Computed values

formula & space group & system & method & result \\
\hline
Mg2TeSe & #160 & - & r2SCAN and r2SCAN+rVV10 & largest linear electro-optic coefficient 0.81 pm/V; maximum electro-optic figure of merit n³r 8.15 pm/V; highest n³r normalized by the relative permittivity in the field direction 1.15 pm/V \\
InScS3 & #11 & at 300 kelvin & r2SCAN+rVV10 & κph ∥ a 1.7 W/(m·K); κL along b 3.2 W/(m·K); c-axis phonon thermal conductivity kph 0.89 W/(m·K) \\